## Cu2NbZrSi4 (P4mm, No. 99), neutral copper monovacancy, 32 atoms/cell
r²SCAN results
density of electronic states g(E) within roughly 0.4 eV on either side of the Fermi level: 0.240 states/eV per atom

## Mo3W2Ta (P4/mmm, No. 123), neutral tungsten monovacancy, 24 atoms/cell
GGA-PBEsol results
density of electronic states g(E) within roughly 0.4 eV on either side of the Fermi level: 0.678 states/eV per atom

## SnRh5 (Cmmm, No. 65), neutral tin monovacancy, 36 atoms/cell
BEEF-vdW results
density of electronic states g(E) within roughly 0.4 eV on either side of the Fermi level: 1.318 states/eV per atom

## Zn2La13 (P-1, No. 2), gold atom occupying a zinc lattice site, 1-in-4 replacement
BLYP results
density of electronic states g(E) within roughly 0.4 eV on either side of the Fermi level: 1.467 states/eV per atom

## Al4N3P (P3m1, No. 156), germanium atom occupying a phosphorus lattice site, 1-in-4 replacement
r²SCAN results
density of electronic states g(E) within roughly 0.4 eV on either side of the Fermi level: 0.131 states/eV per atom

## EuZnIn (Imm2)
HSE results
density of electronic states g(E) within roughly 0.4 eV on either side of the Fermi level: 0.332 states/eV per atom
spin polarization around the Fermi energy: 23.30 %
highest spin moment of any atom: 7.044 μ_B
E_mix (ref. EuIn2 and EuZn2, both Imma): -36.37 meV atom⁻¹

## D022 Pd3Nb, hafnium atom occupying a palladium lattice site (site 1 of 2), 1-in-27 replacement
r²SCAN+SOC results
density of electronic states g(E) within roughly 0.4 eV on either side of the Fermi level: 0.523 states/eV per atom

## Cu2LaSrSb2 (P-3m1, No. 164), potassium atom occupying a lanthanum lattice site, 1-in-4 replacement
r²SCAN results
density of electronic states g(E) within roughly 0.4 eV on either side of the Fermi level: 0.325 states/eV per atom

## Pt16BiSb (C2/m)
GGA-PBEsol results
density of electronic states g(E) within roughly 0.4 eV on either side of the Fermi level: 1.002 states/eV per atom
arithmetic mean of the Voigt and Reuss shear moduli: 49.82 GPa
E_VRH: 140.0 GPa
highest Γ-point phonon frequency of the simulation cell: 184.9 1/cm
E_mix (ref. Pt8Sb and Pt8Bi, both I4/mmm): 0.868 meV atom⁻¹
Voigt-Reuss-Hill Poisson ratio ν_VRH: 0.405

## SnLa5Ge2 (Fmmm, No. 69), neutral lanthanum monovacancy (14-fold site), 32 atoms/cell
HSEsol results
density of electronic states g(E) within roughly 0.4 eV on either side of the Fermi level: 0.796 states/eV per atom

## In2La6C (Fm-3m, No. 225)
GGA-PBEsol results
density of electronic states g(E) within roughly 0.4 eV on either side of the Fermi level: 0.994 states/eV per atom

## Ti2Si3 (Fmmm, No. 69), scandium atom occupying a titanium lattice site (11-fold site), 1-in-12 replacement
GGA-PBEsol results
density of electronic states g(E) within roughly 0.4 eV on either side of the Fermi level: 0.367 states/eV per atom

## V2ScBaO8 (P-3m1, No. 164), neutral scandium on the vanadium site, 36 atoms/cell
AM05 results
remark: doubtful: the smearing may have much effect on the result
density of electronic states g(E) within roughly 0.4 eV on either side of the Fermi level: 0.798 states/eV per atom

## InWBa2O6 (Fm-3m, No. 225), neutral interstitial hydrogen atom, 30 atoms/cell
BEEF-vdW results
density of electronic states g(E) within roughly 0.4 eV on either side of the Fermi level: 0.531 states/eV per atom

## Mg3Ag3Zn2 (P-1), Pd substituting for Ag (8-fold site), 1 in 12
SOGGA11 results
density of electronic states g(E) within roughly 0.4 eV on either side of the Fermi level: 0.271 states/eV per atom

## PdPt3Co4 (P4/mmm, No. 123), iridium atom occupying a platinum lattice site (site 1 of 2), 16.7% Ir doping
GGA-PBEsol results
density of electronic states g(E) within roughly 0.4 eV on either side of the Fermi level: 1.261 states/eV per atom
spin polarization around the Fermi energy: -44.63 %
total spin magnetic moment of the cell: 17.61 μ_B
highest spin moment of any atom: 1.886 μ_B